crystal  system  method  remark  wave number (harmonic) [1/cm]  anharmonic wavenumber ν̃_anh (Morse approximation) [1/cm]  harmonic wavenumber with deuterium substituted for hydrogen [1/cm]
α-cristobalite SiO2(101) with a single-silanol density of 4.9 nm⁻²  band of the O-H stretch of OH bonded to Hf (the lower in wavenumber of 2 such; one mode per cell) at the reacting site after the step O-HfCl2(OH)* + H2O → O-HfCl(OH)2* + HCl (earlier: HfCl4 binds at O-H and loses Cl as HCl, then H2O replaces the grafted group's Cl with OH, releasing HCl), cell area 1.6 nm²  r²SCAN+rVV10  such values missed their lab check in r2SCAN+rVV10; the product may have lower forms  3809  3624  2772